First-principles data

crystal & case & method & remark & result \\
\hline
adsorbate-free Co(0001) & C atom (in CH3; bonded to 3 H, and to 3 Co of the surface) of reacted ZnMe2 (split into CH3Zn (on Co) and CH3 (on Co)), coverage = 1.19/nm2 & PBEsol ΔSCF on r2SCAN+rVV10 geometries & not checked against measurements; other products may be lower & ΔBE(C 1s) + Φ(adsorbate-free surface), relative to C coordinated to 3 H and one Zn in gaseous ZnMe2 -0.68 eV \\
clean InAs(110) surface & C atom (in C2H6In; bonded to 3 H and In; one of 2 alike) of the adsorbed product of the step InMe3 → InMe2* + Me*, coverage = 0.64/nm2 & PBEsol ΔSCF on r2SCAN+rVV10 geometries & not checked against measurements; the product may have lower forms & shift in carbon 1s binding energy from that of carbon bonded to 3 H and In in trimethylindium vapour -0.93 eV \\
(SH + H)/Ge(100)-(2×1) (one pair per dimer, all SH on one side of the row) & C atom (in C2H5Zn; bonded to 3 H and C) of the adsorbed product of the step S-H* + ZnEt2 → S-ZnEt* + C2H6, coverage = 0.78/nm2 & PBEsol ΔSCF on r2SCAN+rVV10 geometries & not checked against measurements; the product may have lower forms & C 1s core-level shift (CLS) relative to C bonded to 3 H and C in gas-phase ZnEt2 -1.05 eV \\
Ir(111) with a quarter monolayer of O adsorbed at fcc hollows in a (2×2) pattern & C atom (in C2H7NSi; bonded to 3 H and N; one of 2 alike) of reacted SiH3(NMe2) (split into C2H7NSi (on Ir and O), H (on Ir) and OH (with O from the slab, with no bond to the surface)), coverage = 0.98/nm2 & RPBE ΔSCF on r2SCAN+rVV10 geometries & not checked against measurements; other products may be lower & core-level C 1s binding-energy shift (relative to C bonded to 3 H and N in gaseous SiH3(NMe2), after adding the adsorbate-free surface's work function) -1.08 eV \\
hydroxylated α-Al$_{2}$O$_{3}$(1-102) substrate with 4.1 × 10¹⁴ terminal and 4.1 × 10¹⁴ bridging OH groups per cm² & C atom (bonded to 2 H, O and C) of intact adsorbed EtOH, coverage = 0.82/nm2 & HSE06 ΔSCF on r2SCAN+rVV10 geometries & not checked against measurements & core-level C 1s binding-energy shift relative to C bonded to 2 H, O and C in gaseous EtOH -0.52 eV \\
hydroxylated monoclinic HfO2(-111), with 2.3 terminal OH and 2.3 bridging OH per nm² & C atom (bonded to O and Cr; one of 5 alike) of intact adsorbed Cr(CO)6, coverage 0.76 per nm² & HSE06 ΔSCF on r2SCAN+rVV10 geometries & not checked against measurements; a bond of the surface opens; less sure, as electrons probably drifted into a level that the hole pulls down & C 1s binding energy shift relative to C bonded to O and Cr in gas-phase Cr(CO)$_{6}$ -1.63 eV \\
4H-SiC & Ge$_\text{Si}$–O$_\text{C}$ pair, 4H polytype, charge +2, on the C site with 4 Si at 1.88 to 1.90 Å and the Si site with 4 C at 1.89 to 1.90 Å, atom: C with 3 Si at 1.88 to 1.92 Å and 1 Ge at 1.90 Å, 1.9 Å from the defect & PBEsol ΔSCF on r2SCAN geometries & such values missed their lab check & C 1s binding energy shift with respect to the corresponding site in the pristine bulk 1.09 eV; C 1s binding energy minus its site-averaged value in the defect-free lattice 1.12 eV \\
(101) surface of α-cristobalite SiO$_{2}$ bearing 2.4 trimethylsiloxy and 2.4 OH groups per square nanometer & C atom (in CH2O; bonded to 2 H and O, and to C of the surface) of reacted HCHO (turned into C2H5O (with CH3 from the slab, on Si)), coverage = 0.61/nm2 & HSE06 ΔSCF on r2SCAN+rVV10 geometries & not checked against measurements; one of several forms of this termination; other products may be lower & C 1s core-level shift with respect to gaseous HCHO (its C bound to 2 H and O) -3.18 eV \\